First-principles data

- an O vacancy with added H near the interface of SiO2 on GaN(1-100), 0.7 Å into the amorphous SiO2 from interface 1: r2SCAN (remark: one site in one model; not checked against measurements) binding energy (positive if bound) relative to interstitial H 4.6 Å into the amorphous SiO2 (Fermi level at the VBM of GaN) -0.32 eV, binding energy (positive if bound) relative to interstitial H 4.6 Å into the amorphous SiO2 (Fermi level at mid-gap of GaN) 0.34 eV, binding energy (positive if bound) relative to interstitial H 4.6 Å into the amorphous SiO2 (Fermi level at the CBM of GaN) 0.34 eV